Simulation summary

r2SCAN with independent particles and HSE06's gap, at long wavelengths gives orthorhombic barium yttrium oxide (BaY2O4) in Pnma, orthorhombic (gap: HSE06, wavelength: 589, thickness: 500) a long-wave refractive index by independent particles of 1.944 and a long-wave birefringence by independent particles of 0.024.
PBEsol predicts that eta-Nb3Ni2Si has a density of 8.27 g/cm³, an energy above competing phases of 50 meV/atom and a states at Fermi level of 0.81 per eV per atom.
Boltzmann equation in r2SCAN+rVV10, with Hg's mass set to 65.4 predicts that monoclinic HgRuO4 in P2/c, monoclinic (temperature: 300, mass of: Hg, mass: 65.4) (remark: without scattering by electrons or spins) has a lattice thermal conductivity along b at 300 K by the Boltzmann equation in r2SCAN, with one element's mass changed of 1.82 W/(m K) and a lattice thermal conductivity along c at 300 K by the Boltzmann equation in r2SCAN, with one element's mass changed of 7.39 W/(m K).
r2SCAN predicts that rhombohedral MnFe8 (22-43) in R-3, rhombohedral has a surface energy of 2.13 J/m2.
r2SCAN gives the (001) surface of V5Ge2B in I4/mcm a work function of 3.82 eV.
r2SCAN predicts that monoclinic ZrSnO4 in P2/c, monoclinic has a density of 6.20 g/cm³, an energy above competing phases of 40 meV/atom and a cohesive energy of 6.12 eV/atom.
a fit to the RPA's screening (on r2SCAN's bands) gives LaF3 in P63/mmc an inverse range of the screening of 1.48 Å⁻¹.
r2SCAN gives ScHfN2 in R-3m a calculated band gap of 0.00 eV.
r2SCAN gives Ca2HoTaO6 in P21/c a lattice thermal conductivity along a at 300 K by the Boltzmann equation in r2SCAN of 3.02 W/(m K), a lattice thermal conductivity along b at 300 K by the Boltzmann equation in r2SCAN of 2.99 W/(m K), a lattice thermal conductivity along c at 300 K by the Boltzmann equation in r2SCAN of 3.15 W/(m K), a free path beyond which half of the heat is carried at 300 K by the Boltzmann equation in r2SCAN of 26.6 nm, a mean lattice thermal conductivity with one isotope of each element at 300 K by the Boltzmann equation in r2SCAN of 3.13 W/(m K) and a share of the heat-carrying phonons' scattering that is by four-phonon collisions at 300 K by the Boltzmann equation in r2SCAN of 14.0 %.
r2SCAN predicts that cubic AlTi3N4 in Pm-3m, cubic has a volume of 9.3 Å³/atom.
G₀W₀@HSE06 with spin-orbit coupling gives monoclinic RbCO2N4 in C2/c, monoclinic (start: HSE06) a calculated band gap of 4.44 eV.
AMSET without the carriers' screening of phonons (r2SCAN's bands fitted to HSE06's, with spin-orbit coupling) predicts that monoclinic Ag2InAlSe2S2 in C2, monoclinic has a share of polar phonons in the pure crystal's scattering of electrons at 900 K of 93 %, a ratio of the best axis's peak power factor with electrons at 900 K by AMSET to the worst axis's at that doping of 1.0, a peak power factor with electrons at 900 K by AMSET along the best axis of 4.8 μW/(cm K²), a conductivity with 10¹⁹ electrons per cm³ at 900 K by AMSET of 73 S/cm and a mobility with 10¹⁹ electrons per cm³ at 900 K by AMSET of 45 cm²/(V s).
strained cells' stresses (r2SCAN+rVV10) gives gamma-indium(III) selenide a longitudinal modulus, as AMSET was given it of 46 GPa.
r2SCAN with the gap of G₀W₀@r2SCAN, with independent particles gives tetragonal GaTiTaO6 in P4_2nm, tetragonal (gap: G0W0, wavelength: 193, period: 100, width: 30, height: 150) a film's refractive index n at 193 nm of 2.27 and a film's extinction coefficient k at 193 nm of 0.98.
r2SCAN+U predicts that Mn2SiO4 in Pnma has a free path beyond which half of the heat is carried at 300 K by the Boltzmann equation in r2SCAN+U of 22.9 nm and a share of the heat-carrying phonons' scattering that is by four-phonon collisions at 300 K by the Boltzmann equation in r2SCAN+U of 8.3 %.
r2SCAN+rVV10 predicts that orthorhombic Sr3Pd3Sn (010) in Cmcm, orthorhombic has a surface energy of 0.80 J/m2.
HSE06 gives zinc blende cadmium sulfide a calculated band gap of 2.10 eV. Experimentally, CdS (F-43m) has a band gap of 2.42 eV (sphalerite, 298 K).
r2SCAN+rVV10 gives monoclinic Ba4Mg in C2/m, monoclinic an energy of formation of -0.01 eV/atom.
r2SCAN predicts that monoclinic SrCaPt in P2_1/c, monoclinic has a ratio of the second-greatest to the greatest of the three principal plasma energies of 0.86, a share of sunlight that a flat surface absorbs of 45 %, a transmittance of daylight through a film 10 nm thick of 49 %, a plasmonic quality −ε1/ε2 at 633 nm of 0.55, a reflectance at 633 nm of 55 % and a contrast of the reflectance between polarisations at 633 nm of 8 points.
phonons at Γ and the response to a field (r2SCAN) predicts that K2ZrSe3 in Cmc21 has a static permittivity, as AMSET was given it of 9.5 and a polar phonon's effective energy of 21 meV.
r2SCAN predicts that orthorhombic Zr3TlO (130) in Cmcm, orthorhombic has a surface energy of 1.35 J/m2.
r2SCAN+rVV10 predicts that orthorhombic Mg2AsN3 in Cmc2_1, orthorhombic has a density of 3.85 g/cm³, an energy above competing phases of -160 meV/atom and a cohesive energy of 4.22 eV/atom.
r2SCAN gives RuNbO4 in I41md an energy of formation of -2.13 eV/atom.
perturbation theory (r2SCAN) predicts that tetragonal Ga2SiSe in I-42d, tetragonal has an electronic permittivity, as AMSET was given it of 11.1.
Boltzmann equation in the hybrid HSE06 gives Tm6MnSn2S14 in P3 (temperature: 300) (remark: without scattering by spins) a mean lattice thermal conductivity at 300 K by the Boltzmann equation in HSE06 of 0.86 W/(m K), a lattice thermal conductivity in its worst direction at 300 K by the Boltzmann equation in HSE06 of 0.75 W/(m K) and a ratio of the best direction's lattice thermal conductivity to the worst's at 300 K by the Boltzmann equation in HSE06 of 1.45.
r2SCAN gives orthorhombic Ba4Lu6O13 in Iba2, orthorhombic a density of 7.88 g/cm³, an energy above competing phases of 64 meV/atom and a cohesive energy of 6.54 eV/atom.
r2SCAN, for the best-conducting or the mean polarisation predicts that tetragonal pentatungsten trisilicide (remark: above a zero of ε1 at 0.58 eV that is too damped to count) has an energy of the lowest plasmon for the best-conducting or the mean polarisation of 23.79 eV.
r2SCAN+DMFT at 600 K with a fixed double counting gives tetragonal NbMn2Ni9 in P4/mmm, tetragonal (double counting: fixed, bands: r2scan, kelvin: 600) a resistivity's change with a tenth of the assumed scattering rate of 11 %, a paramagnet's power factor at 600 K by DMFT of 0.9 μW/(cm K²) and a paramagnet's electronic thermal conductivity at 600 K by DMFT of 13.0 W/(m K).
strained cells' levels (r2SCAN, without spin-orbit coupling) predicts that K2Te3 in Pnma (temperature: 600, bands: hse06, carriers: electrons, doping: 19) has an electrons' deformation potential of 1.5 eV.
time-dependent r2SCAN predicts that orthorhombic NbV2P in Cmcm, orthorhombic has a main peak of electron energy loss by TDDFT of 22.3 eV.
PBEsol predicts that tetragonal Al5Si in P4/mmm, tetragonal has a logarithmic mean energy of the phonons that couple of 17.8 meV, a London penetration depth without defects of 22 nm, a coherence length without defects of 188 nm, a spread of the superconducting gap over the Fermi surface of 150 % and a product of λ and the phonons' mean square energy of 402 meV².
r2SCAN predicts that tetragonal Rb4PaO5 in I4, tetragonal (remark: the magnetic order is undecided) has a largest atomic moment of 0.17 μB, a magnetisation of 0.05 T, a size of the spin polarisation at Fermi level of 100 % and a lead of parallel spins over the best other order of 2 meV per magnetic atom.